DFT results

compound & symmetry & theory & VB1–VB2 splitting [eV] \\
\hline
SrZn(CN2)2 & Cmcm & DFT-r2SCAN & 0.06 \\
Cs5BiO4F2 & Amm2 & r2SCAN+rVV10 & 0.02 \\
RbNaSe & P4/nmm & r2SCAN+rVV10 & 0.00 \\
PmZn3P3 & P63/mmc & DFT-r2SCAN & 0.00 \\
Ba3Ta2Se9 & P21/c & r2SCAN+rVV10 & 0.00 \\
NH4SnBr3 (ammonium tribromostannate(II)) & R3 & r2SCAN+rVV10 & 2.00 \\
BPS4 (boron thiophosphate) & P222 & r2SCAN+rVV10 & 0.55 \\
γ-Bi2MoO6 & - & DFT-r2SCAN & 0.00 \\
Rb2PbZn2Se4 & C2/m & r2SCAN+rVV10 & 0.75 \\
Ca2MgWO6 (calcium magnesium tungstate) & I4/m & DFT-r2SCAN & 0.00 \\
Ba2Ca2BiSbO & I4mm & r2SCAN+rVV10 & 0.00 \\
La6OsCl10 & P-1 & r2SCAN+rVV10 & 0.17 \\
laurionite-type strontium hydroxide iodide & - & DFT-r2SCAN & 0.00 \\
C14H16O2 & P21 & r2SCAN+rVV10 & 0.01 \\
K5CuP2 & R-3m & r2SCAN+rVV10 & 0.00 \\
AgGaPoSe & I212121 & r2SCAN+rVV10 & 0.01 \\
NaCa2Br5 & Cmcm & r2SCAN+rVV10 & 0.22 \\
diaspore (AlO(OH)) & Pnma & DFT-r2SCAN & 0.13 \\
BaSr5S6 & C2/m & r2SCAN+rVV10 & 0.00 \\
Al2GeBr8 & C2/m & r2SCAN+rVV10 & 0.37 \\
Lu(TeO3)F & P21/m & DFT-r2SCAN & 0.00 \\
RbAuF4 (rubidium tetrafluoroaurate(III)) & I4/mcm & DFT-r2SCAN & 0.00 \\
C8H5Br3FNO & P-1 & r2SCAN+rVV10 & 0.12 \\
YRhF6 & R-3 & DFT-r2SCAN & 0.00 \\